DFT results

Task: estimate the HSE06 result for a Si substitutional on Hf neighboring an O self-interstitial in monoclinic HfO$_{2}$ (charge +1, spin 1/2, about C1 symmetry, nucleus: O with 4 Hf at 2.12 to 2.24 Å, 3.58 Å from the atom with the most spin).
Answer: net p spin on the atom (in its PAW sphere) 0.015 electrons

Task: estimate the HSE06 result for interstitial Li in α-quartz SiO$_{2}$ in P3$_{2}$21, No. 154 (charge 0, spin 1/2, about C1 symmetry, nucleus: O with 2 Si at 1.62 to 1.71 Å, 1.71 Å from the atom with the most spin) (remark: this charge is never the stable one; its structure isn't quite that of the measured centre).
Answer: net p spin on the atom (in its PAW sphere) 0.098 electrons

Q: What does HSE06 give for Ge on Al's site next to a vacancy of Al in α-Al2O3 in R-3c (charge 0, spin 1, about C1 symmetry, nucleus: O with 3 Al at 1.87 to 1.94 Å, with the most spin, mean of 2 alike) (remark: the ground state is unsure)?
A: The net p spin on the atom (in its PAW sphere) is 0.647 electrons.

Task: estimate the HSE06 result for N on the Si site in beta-Si$_{3}$N$_{4}$ (charge -2, spin 1/2, about C1 symmetry, nucleus: N with 2 N at 1.42 to 1.43 Å, part of the defect and with the most spin).
Answer: net p spin on the atom (in its PAW sphere) 0.479 electrons